LAK on r²SCAN geometries gives an O atom (bonded to 1 In, 1 Ga and 1 Zn; 3.35 Å from the defect) at interstitial H (charge +1; as a hydroxyl; nearest metals In at 2.6 Å, Ga at 2.6 Å, In at 3.0 Å, Ga at 3.0 Å and Zn at 3.5 Å) in InGaZnO4 (amorphous, low density, 5.53 g/cm³) (remark: such values missed their lab check; a learned potential made the glass; includes a lasting rearrangement of the glass) a ¹⁷O C_Q of 3.03 MHz.

r²SCAN gives an O atom (bonded to 3 In and 1 Zn; 3.54 Å from the defect) at an O vacancy holding one H (charge -1; as H on metal; the missing O was bonded to 3 In and 1 Zn; nearest metals In at 1.8 Å, In at 2.0 Å, Zn at 2.1 Å, In at 3.2 Å and In at 3.4 Å) in amorphous In-Zn oxide (In:Zn = 2:1) (remark: such values missed their lab check; a learned potential made the glass; it may ionize in a larger cell; metals trap two of the electrons, and in HSE06 such forms are almost never as stable as charge +1; includes a lasting rearrangement of the glass) a ¹⁷O C_Q of 3.64 MHz and an electric-field-gradient (EFG) asymmetry η of 0.77.

HSE06 on r²SCAN geometries gives an O atom (bonded to 3 In; 2.83 Å from the defect) at an O vacancy (charge +2; the missing O was bonded to 3 In; nearest metals In at 2.3 Å, In at 2.3 Å, In at 2.5 Å, In at 3.1 Å and In at 3.2 Å) in non-crystalline In–Ga–Zn oxide with [In]:[Ga]:[Zn] = 10:1:1 (remark: such values missed their lab check; a learned potential made the glass) a ¹⁷O C_Q of 5.31 MHz.

r²SCAN gives an O atom (bonded to 1 Ga and 2 Zn; 3.15 Å from the defect) at an O vacancy holding one H (charge -1; as H on metal; the missing O was bonded to 1 Ga and 3 Zn; nearest metals Zn at 1.5 Å, Zn at 1.6 Å, Zn at 1.8 Å, Zn at 2.0 Å and Zn at 3.3 Å) in amorphous oxide of Ga and Zn in the atomic ratio 1:2 (remark: such values missed their lab check; a learned potential made the glass; metals trap two of the electrons, and in HSE06 such forms are almost never as stable as charge +1; the sign means little, as η is near 1) a ¹⁷O C_Q of -4.24 MHz and an electric-field-gradient (EFG) asymmetry η of 0.97.

HSE06 on r²SCAN geometries predicts that an O atom (bonded to 4 Zn; 2.56 Å from the defect) at an O vacancy holding one H (charge -1; as H on metal; the missing O was bonded to 4 Zn; nearest metals Zn at 1.8 Å, Zn at 1.9 Å, Zn at 2.1 Å, Zn at 2.7 Å and Zn at 3.1 Å) in amorphous oxide of In and Zn in the atomic ratio 1:5 (remark: such values missed their lab check; a learned potential made the glass; it may ionize in a larger cell; metals trap two of the electrons, and in HSE06 such forms are almost never as stable as charge +1) has a ¹⁷O C_Q of -1.77 MHz.

r²SCAN gives an O atom (bonded to 4 In; 2.77 Å from the defect) at an O vacancy holding one H (charge +1; as H on metal; the missing O was bonded to 4 In; nearest metals In at 2.0 Å, In at 2.1 Å, In at 2.2 Å, In at 2.8 Å and In at 3.7 Å) in amorphous In-Ga-Zn oxide (In:Ga:Zn = 4:1:1) (remark: such values missed their lab check; a learned potential made the glass; the sign means little, as η is near 1) a ¹⁷O C_Q of -2.94 MHz and an electric-field-gradient (EFG) asymmetry η of 0.94.

HSE06 on r²SCAN geometries gives an O atom (bonded to 2 In and 2 Zn; 3.38 Å from the defect) at an O vacancy (charge +2; the missing O was bonded to 1 In, 1 Ga and 2 Zn; nearest metals Zn at 2.6 Å, Zn at 2.9 Å, Ga at 3.1 Å, In at 3.1 Å and In at 3.4 Å) in non-crystalline In–Ga–Zn oxide with [In]:[Ga]:[Zn] = 3:1:2 (remark: such values missed their lab check; a learned potential made the glass; includes a lasting rearrangement of the glass) a ¹⁷O C_Q of 3.58 MHz.

r²SCAN predicts that an O atom (bonded to 3 In and 1 Zn at 2.12 to 2.19 Å) in non-crystalline In–Ga–Zn oxide with [In]:[Ga]:[Zn] = 5:1:6 (defect-free, quenched sample 2) (remark: such values missed their lab check; a learned potential made the glass; the sign means little, as η is near 1) has a ¹⁷O C_Q of -3.45 MHz and an electric-field-gradient (EFG) asymmetry η of 0.91.

LAK on r²SCAN geometries gives an O atom (bonded to 3 In and 2 Zn at 1.98 to 2.57 Å) in amorphous oxide of In and Zn in the atomic ratio 1:1 (defect-free, quenched sample 3) (remark: such values missed their lab check; a learned potential made the glass) a ¹⁷O C_Q of -3.00 MHz.

LAK on r²SCAN geometries predicts that an O atom (bonded to 3 In and 1 Zn; 3.26 Å from the defect) at an O vacancy holding one H (charge +1; as H on metal; the missing O was bonded to 3 In and 1 Zn; nearest metals Zn at 1.9 Å, In at 2.2 Å, In at 2.4 Å, In at 2.6 Å and In at 3.5 Å) in non-crystalline In–Ga–Zn oxide with [In]:[Ga]:[Zn] = 2:1:1 (remark: such values missed their lab check; a learned potential made the glass) has a ¹⁷O C_Q of -3.01 MHz.

r²SCAN with semicore states gives an O atom (bonded to 2 In and 1 Zn at 1.99 to 2.14 Å) in non-crystalline In–Ga–Zn oxide with [In]:[Ga]:[Zn] = 2:1:2 (defect-free, quenched sample 4) (remark: such values missed their lab check; a learned potential made the glass; the sign means little, as η is near 1) a ¹⁷O C_Q of -5.36 MHz.

r²SCAN predicts that an O atom (bonded to 3 Ga at 1.87 to 1.92 Å) in amorphous Ga2O3 (defect-free, quenched sample 2) (remark: such values missed their lab check; a learned potential made the glass) has a ¹⁷O C_Q of 5.84 MHz and an electric-field-gradient (EFG) asymmetry η of 0.20.

LAK on r²SCAN geometries gives an O atom (bonded to 3 Ga; 2.91 Å from the defect) at an O vacancy (charge +2; the missing O was bonded to 1 In and 2 Ga; nearest metals Ga at 2.0 Å, In at 2.4 Å, Ga at 2.5 Å, Ga at 3.4 Å and Ga at 3.7 Å) in amorphous oxide of In and Ga in the atomic ratio 1:5 (remark: such values missed their lab check; a learned potential made the glass; the structure isn't a minimum in HSE06; includes a lasting rearrangement of the glass) a ¹⁷O C_Q of 5.66 MHz.

HSE06 on r²SCAN geometries predicts that an O atom (bonded to 2 In, 1 Ga and 1 Zn; 2.49 Å from the defect) at an O vacancy holding two H (charge 0; as two H on metals; the missing O was bonded to 3 In and 1 Ga; nearest metals Ga at 1.8 Å, In at 2.3 Å, In at 2.7 Å, In at 2.7 Å and In at 3.4 Å) in non-crystalline In–Ga–Zn oxide with [In]:[Ga]:[Zn] = 3:1:1 (remark: such values missed their lab check; a learned potential made the glass; the sign means little, as η is near 1) has a ¹⁷O C_Q of 1.87 MHz.

LAK on r²SCAN geometries predicts that an O atom (bonded to 2 In and 2 Zn; 3.51 Å from the defect) at interstitial H (charge -1; as H on metal; nearest metals Zn at 1.7 Å, Zn at 1.8 Å, In at 2.7 Å, Zn at 2.7 Å and Zn at 2.9 Å) in amorphous In-Zn oxide (In:Zn = 1:3) (remark: such values missed their lab check; a learned potential made the glass; usually not the lowest form at this charge) has a ¹⁷O C_Q of 1.88 MHz.

LAK on r²SCAN geometries predicts that an O atom (bonded to 1 In, 1 Ga and 1 Zn; 3.21 Å from the defect) at an O vacancy holding one H (charge -1; as H on metal; the missing O was bonded to 1 Ga and 3 Zn; nearest metals Ga at 1.8 Å, Zn at 1.9 Å, Zn at 2.2 Å, Zn at 2.6 Å and Zn at 3.3 Å) in non-crystalline In–Ga–Zn oxide with [In]:[Ga]:[Zn] = 1:3:6 (remark: such values missed their lab check; a learned potential made the glass; metals trap two of the electrons, and in HSE06 such forms are almost never as stable as charge +1) has a ¹⁷O C_Q of 5.02 MHz.

r²SCAN gives an O atom (bonded to 1 In and 3 Zn at 1.96 to 2.23 Å) in non-crystalline In–Ga–Zn oxide with [In]:[Ga]:[Zn] = 1:1:2 (defect-free, quenched sample 1) (remark: such values missed their lab check; a learned potential made the glass) a ¹⁷O C_Q of -2.57 MHz and an electric-field-gradient (EFG) asymmetry η of 0.35.

LAK on r²SCAN geometries gives an O atom (bonded to 1 In, 1 Ga and 1 Zn at 1.83 to 2.08 Å) in non-crystalline In–Ga–Zn oxide with [In]:[Ga]:[Zn] = 1:3:2 (defect-free, quenched sample 7) (remark: such values missed their lab check; a learned potential made the glass) a ¹⁷O C_Q of 4.54 MHz.

r²SCAN predicts that an O atom (bonded to 3 In and 1 Zn at 2.12 to 2.23 Å) in non-crystalline In–Ga–Zn oxide with [In]:[Ga]:[Zn] = 4:2:3 (defect-free, quenched sample 1) (remark: such values missed their lab check; a learned potential made the glass; the sign means little, as η is near 1) has a ¹⁷O C_Q of -2.12 MHz and an electric-field-gradient (EFG) asymmetry η of 0.95.

r²SCAN gives an O atom (bonded to 3 In and 1 Ga; to 2 In and 1 Ga without the defect; 2.54 Å from the defect) at an O vacancy holding two H (charge 0; as two H on metals; the missing O was bonded to 3 In and 1 Ga; nearest metals Ga at 1.9 Å, In at 2.2 Å, In at 2.3 Å, In at 2.5 Å and In at 3.4 Å) in amorphous oxide of In and Ga in the atomic ratio 2:1 (remark: such values missed their lab check; a learned potential made the glass) a ¹⁷O C_Q of 2.89 MHz and an electric-field-gradient (EFG) asymmetry η of 0.42.